LaFeIrSi<sub>2</sub> (C2, monoclinic) by GGA-PBEsol → density of states within about 0.4 eV of the Fermi level 0.548 states/eV per atom, energy relative to the I-4m2 order -3.175 meV/atom
Ti2TaNbCu2Al10 (I4/mmm) by GGA-PBEsol → density of states within about 0.4 eV of the Fermi level 0.681 states/eV per atom, shear modulus (Hill average) 73.16 GPa, Young's modulus (Hill average) 182.8 GPa, elastic constant C11 294.8 GPa, elastic constant C12 26.61 GPa, elastic constant C13 66.09 GPa
ZrFe<sub>4</sub>Al<sub>8</sub> (I4/mmm, tetragonal), at 5 GPa by GGA-PBEsol → density of states within about 0.4 eV of the Fermi level 0.540 states/eV per atom, spin polarisation near the Fermi level -13.72 %, shear modulus (Hill average) 107.9 GPa, Young's modulus (Hill average) 266.1 GPa, elastic constant C11 347.2 GPa, elastic constant C12 78.36 GPa
Ti<sub>3</sub>Se<sub>5</sub> (C2/c, monoclinic), +1.2% uniaxial strain along [010] by GGA-PBEsol → density of states within about 0.4 eV of the Fermi level 0.640 states/eV per atom, energy relative to the unstrained cell 0.756 meV/atom, uniaxial stress, positive in tension 1.249 GPa
C<sub>8</sub>H<sub>7</sub>Cl<sub>4</sub>N<sub>2</sub>O<sub>2</sub> (P2<sub>1</sub>/m, monoclinic), at 3 GPa by vdW-DF3-opt2 → density of states within about 0.4 eV of the Fermi level 0.042 states/eV per atom
Cu9In2Ge (I4/mmm), I4/mmm order with 67% unlike pairs by r²SCAN (remark: doubtful) → density of states within about 0.4 eV of the Fermi level 0.267 states/eV per atom, energy relative to the P4/mmm order 11.19 meV/atom
Nb4Te5S3 (Cm) by rVV10 → density of states within about 0.4 eV of the Fermi level 0.751 states/eV per atom
Ba6NiAu (P-31c), +0.75% shear strain between [1-100] and [0001] by HISS → density of states within about 0.4 eV of the Fermi level 0.760 states/eV per atom
TaIrO<sub>4</sub> (Pmn2<sub>1</sub>, orthorhombic) by GGA-PBEsol → density of states within about 0.4 eV of the Fermi level 0.365 states/eV per atom
PuIn<sub>3</sub> (Pm-3m, cubic) by GGA-PBEsol → density of states within about 0.4 eV of the Fermi level 1.568 states/eV per atom, largest spin moment on one atom 5.218 μB
MgNiGaO<sub>4</sub> (Imma, orthorhombic), +0.5% biaxial strain in the (100) plane by BEEF-vdW → density of states within about 0.4 eV of the Fermi level 0.195 states/eV per atom, spin polarisation near the Fermi level 80.77 %, largest spin moment on one atom 0.771 μB
NbW<sub>2</sub>MoS<sub>8</sub> (P3m1, trigonal), -1.2% uniaxial strain along [1-100] by rVV10 → density of states within about 0.4 eV of the Fermi level 0.209 states/eV per atom, energy relative to the unstrained cell 1.590 meV/atom, uniaxial stress, positive in tension -2.275 GPa
SrPd4O8 (R-3m) by r²SCAN (remark: doubtful: the average over energy may be far from the value at the Fermi level itself, and can even change the other way) → density of states within about 0.4 eV of the Fermi level 0.789 states/eV per atom
Ba<sub>2</sub>SrCu<sub>3</sub>As<sub>3</sub> (R32, rhombohedral), R32 order with 42% unlike pairs by r²SCAN → density of states within about 0.4 eV of the Fermi level 0.221 states/eV per atom, energy relative to the R32 order with 67% unlike pairs -4.556 meV/atom
TaNbFe4Pt2 (P4/mmm), no spin by r²SCAN → density of states within about 0.4 eV of the Fermi level 1.068 states/eV per atom, energy relative to the ferromagnetic start 413.5 meV per Fe atom
CrZn<sub>3</sub>Se<sub>4</sub> (P-43m, cubic), spins ferromagnetic by GGA-PBEsol → density of states within about 0.4 eV of the Fermi level 0.473 states/eV per atom, spin polarisation near the Fermi level 99.98 %, largest spin moment on one atom 3.144 μB
Chevrel-phase UMo<sub>6</sub>S<sub>8</sub>, +2% biaxial strain in the (10-10) plane by PBEsol+D3(BJ)-ATM → density of states within about 0.4 eV of the Fermi level 0.550 states/eV per atom, spin polarisation near the Fermi level 71.92 %
Cu<sub>2</sub>PtNiAl<sub>4</sub> (P4/mmm, tetragonal) by HSE06 → density of states within about 0.4 eV of the Fermi level 0.188 states/eV per atom
VAu<sub>6</sub>Ni (P4/mmm, tetragonal) by GGA-PBEsol → density of states within about 0.4 eV of the Fermi level 0.984 states/eV per atom, largest spin moment on one atom 2.288 μB
Hf<sub>3</sub>Zr<sub>6</sub>Ti<sub>3</sub>Fe<sub>2</sub>Se<sub>4</sub> (P31m, trigonal), at 3 GPa by r²SCAN → density of states within about 0.4 eV of the Fermi level 0.708 states/eV per atom
Ti2VReS8 (Imm2) by r²SCAN+D3(BJ) → density of states within about 0.4 eV of the Fermi level 0.272 states/eV per atom, shear modulus (Hill average) 30.33 GPa, Young's modulus (Hill average) 76.48 GPa, Poisson's ratio (Hill average) 0.261
W<sub>6</sub>Ni<sub>7</sub> (R-3m, rhombohedral), +1.5% biaxial strain in the (0001) plane by r²SCAN-L → density of states within about 0.4 eV of the Fermi level 1.109 states/eV per atom
TiAlO3 (Pnma), (001) plane strained biaxially by +3% by WC → density of states within about 0.4 eV of the Fermi level 0.438 states/eV per atom, spin polarisation near the Fermi level 96.93 %, largest spin moment on one atom 0.819 μB
PbHg<sub>3</sub>Te<sub>4</sub> (Cm, monoclinic) by r²SCAN (remark: doubtful: a label or description may not fit the structure that was computed) → density of states within about 0.4 eV of the Fermi level 0.221 states/eV per atom, energy relative to the Amm2 order -0.292 meV/atom
Pt<sub>4</sub>Cd<sub>2</sub>InGa (P4/mmm, tetragonal) by GGA-PBEsol → density of states within about 0.4 eV of the Fermi level 0.319 states/eV per atom
Ti2ZrMoSe8 (C2/m), -1.5% biaxial strain in the (100) plane by r²SCAN+rVV10 → density of states within about 0.4 eV of the Fermi level 0.314 states/eV per atom, spin polarisation near the Fermi level 39.18 %, largest spin moment on one atom 1.520 μB, energy relative to the unstrained cell 4.264 meV/atom, mean in-plane stress, positive in tension -2.032 GPa
MnPd<sub>5</sub> (Amm2, orthorhombic), -0.75% uniaxial strain along [100] by HSE06 → density of states within about 0.4 eV of the Fermi level 0.719 states/eV per atom, spin polarisation near the Fermi level -22.87 %
Be<sub>8</sub>HfSc<sub>3</sub> (Fmmm, orthorhombic) by r²SCAN → density of states within about 0.4 eV of the Fermi level 0.586 states/eV per atom
Ta2WMoSe8 (P-6m2) by SOGGA → density of states within about 0.4 eV of the Fermi level 0.367 states/eV per atom
MnN (I4/mmm, tetragonal), +2% biaxial strain in the (100) plane by LDA → density of states within about 0.4 eV of the Fermi level 0.707 states/eV per atom, largest spin moment on one atom 2.769 μB; vs experiment: unstrained MnN (θ, tetragonally distorted rocksalt, I4/mmm): ordered moment 3.3 μB (for Mn, 298 K, neutron powder diffraction)
Ru2Co3Ni (Pm), at 1.5 GPa by GGA-PBEsol → density of states within about 0.4 eV of the Fermi level 1.282 states/eV per atom, spin polarisation near the Fermi level -11.06 %, largest spin moment on one atom 1.607 μB
Ti<sub>4</sub>S<sub>6</sub>SeTe (P3m1, trigonal) by HSE06 → density of states within about 0.4 eV of the Fermi level 0.207 states/eV per atom